Compound, Case, Method, Remark, Result
an isolated pair of neutral Cl and Cs atoms, "lowest electronic state found, relative to the separate atoms", scalar-relativistic MP2, not checked against measurements, interaction energy (1.5 Å apart) 27.36 eV; interaction energy (1.6 Å apart) 18.73 eV; interaction energy (1.8 Å apart) 7.856 eV; interaction energy (2 Å apart) 1.756 eV; interaction energy (2.2 Å apart) -1.589 eV; interaction energy (2.4 Å apart) -3.328 eV
isolated neutral P–Re atom pair, "lowest electronic state found, relative to the separated-atom limit", scalar-relativistic MP2, "not checked against measurements; lacks spin-orbit coupling, which matters here", interaction energy (0.9 Å apart) 194.0 eV; interaction energy (1 Å apart) 120.1 eV; interaction energy (1.1 Å apart) 75.04 eV; interaction energy (1.2 Å apart) 47.78 eV; interaction energy (1.3 Å apart) 29.60 eV; interaction energy (1.4 Å apart) 16.91 eV